Formula & Functional & Remark & Result \\
\hline
amorphous SiO$_{2}$-MgO (molar ratio 73:27) & DFT-r2SCAN & a learned potential made the glass & ε(0) 5.194 \\
amorphous Hf37Al33La30 oxide & r2SCAN+rVV10 & a learned potential made the glass & mean Born effective charge of aluminum 2.82 e; mean Born effective charge of hafnium 4.72 e; mean Born effective charge of lanthanum 4.13 e; mean Born effective charge of oxygen -2.32 e \\
amorphous SiO$_{2}$-SrO (molar ratio 76:24) & r2SCAN+rVV10 & a learned potential made the glass; this method failed its lab check; its conductivities tend to be low & harmonic (Allen-Feldman) thermal conductivity at 100 K 0.388 W/(m·K); harmonic (Allen-Feldman) thermal conductivity at 150 K 0.521 W/(m·K); harmonic (Allen-Feldman) thermal conductivity at 200 K 0.613 W/(m·K); harmonic (Allen-Feldman) thermal conductivity at 250 K 0.679 W/(m·K); harmonic (Allen-Feldman) thermal conductivity at 400 K 0.801 W/(m·K); harmonic (Allen-Feldman) thermal conductivity at 500 K 0.846 W/(m·K) \\
amorphous Te$_{72}$Ge$_{18}$Se$_{10}$ & r2SCAN+rVV10 & a learned potential made the glass; this method failed its lab check; its conductivities tend to be low & harmonic (Allen-Feldman) thermal conductivity at 600 K 0.125 W/(m·K) \\